[r2SCAN+DMFT at 600 K] ZnTi₆N₄ (zinc titanium nitride) [No. 63]: magnetic-ion contribution to the states at the poorer edge of the DMFT gap (0 if there is no gap or a wide band sets it) = 0.00 %